Computed values

According to PET-MAD-S 1.6 (machine-learned potential), TaNb5C6 (space group R32) ((0001) plane strained biaxially by -0.5%) has an E_strain of 1.338 meV per atom and a half-trace of the in-plane stress tensor (compression negative) of -3.275 GPa.
According to DFT (PBEsol), Cr4FeAl5 (space group P4/mmm) (constrained to the Ti4FeAl5 lattice) has a mean nearest-neighbour (NN) spacing of 2.727 angstrom and an avg. NN distance at the Cr site (12 neighbors) of 2.778 angstrom.